DFT results

[r2SCAN+rVV10] BiSCl [P3m1, no. 156]: magnetic moment per atom = 0.0 Bohr magnetons per atom
[r2SCAN+rVV10] LiLa₂Rh [Fm3̄m, no. 225]: magnetic moment per atom = 0.0 Bohr magnetons per atom
[r2SCAN+U] Li₅VO₂F₄ [P31m, no. 157]: magnetic moment per atom = 0.0 Bohr magnetons per atom
[r2SCAN+rVV10] Li₃AsI [P6₃/mmc, no. 194]: magnetic moment per atom = 0.0 Bohr magnetons per atom
[r2SCAN+rVV10] Ba₂AsCl [P6₃/mmc, no. 194]: magnetic moment per atom = 0.0 Bohr magnetons per atom
[r²SCAN] ZrS₃ [P2₁/m, no. 11]: magnetic moment per atom = 0.0 Bohr magnetons per atom
[r²SCAN] Re₂Zn [P6₃/mmc, no. 194]: magnetic moment per atom = 0.0 Bohr magnetons per atom
[r²SCAN] SrPtP [I4₁md, no. 109]: magnetic moment per atom = 0.0 Bohr magnetons per atom
[r²SCAN] SrCd3Ga2 [P6/mmm]: magnetic moment per atom = 0.0 Bohr magnetons per atom
[r²SCAN] BaAl₂Se₄ [Cccm, no. 66]: magnetic moment per atom = 0.0 Bohr magnetons per atom
[GGA-PBEsol] PbS [Cmcm, no. 63]: magnetic moment per atom = 0.0 Bohr magnetons per atom
[r²SCAN] Zr₃Ni₂₀P₆ [Fm3̄m, no. 225]: magnetic moment per atom = 0.0 Bohr magnetons per atom
[r²SCAN] Cs₂Lu₂Sn₃O₁₀ [C2/m, no. 12]: magnetic moment per atom = 0.0 Bohr magnetons per atom
[r2SCAN+rVV10] KNaSn [P6₃/mmc, no. 194]: magnetic moment per atom = 0.0 Bohr magnetons per atom
[r²SCAN] LaC [I4/mmm, no. 139]: magnetic moment per atom = 0.5 Bohr magnetons per atom
[r²SCAN] MgPt2Al2 [P-3m1]: magnetic moment per atom = 0.0 Bohr magnetons per atom
[r²SCAN] Cu₁₆Si₁₁O₂₄ [P4̄, no. 81]: magnetic moment per atom = 0.0 Bohr magnetons per atom
[r2SCAN+rVV10] SrCaSn [Pnma, no. 62]: magnetic moment per atom = 0.0 Bohr magnetons per atom
[GGA-PBEsol] ScTi₃Be₂Si₄ [Cm, no. 8]: magnetic moment per atom = 0.0 Bohr magnetons per atom
[r2SCAN+rVV10] RbCaI₃ [R3c, no. 161]: magnetic moment per atom = 0.0 Bohr magnetons per atom
[r2SCAN+rVV10] K₂AuBi [P6₃/mmc, no. 194]: magnetic moment per atom = 0.0 Bohr magnetons per atom
[r2SCAN+rVV10] Au₂TlP₂ [Cmcm, no. 63]: magnetic moment per atom = 0.0 Bohr magnetons per atom
[r²SCAN] BaMgIn₃ [I4̄m2, no. 119]: magnetic moment per atom = 0.0 Bohr magnetons per atom
[r²SCAN] Au2Pb [Fd-3m]: magnetic moment per atom = 0.0 Bohr magnetons per atom